PbTeO3 (P41)
functional: HSE06 hybrid DFT
calculated min. direct gap: 4.13 eV
calculated fundamental gap including spin–orbit effects: 3.62 eV
calculated direct band gap with SOC: 3.83 eV

Nb12Ga3Ge (#47)
functional: r2SCAN meta-GGA
calculated VBM–CBM gap: 0.00 eV

Na2CeCuF8 (P-1)
functional: r2SCAN meta-GGA
average volume per atom: 13.4 Å³ per atom

Pd3Zn5 (#65)
functional: r2SCAN meta-GGA
4d orbital population per Pd atom (occupied states): 9.6
centroid of the occupied Pd 4d PDOS (EF = 0): -3.49 eV
3d orbital population per Zn atom (occupied states): 10
centroid of the occupied Zn 3d PDOS (EF = 0): -7.73 eV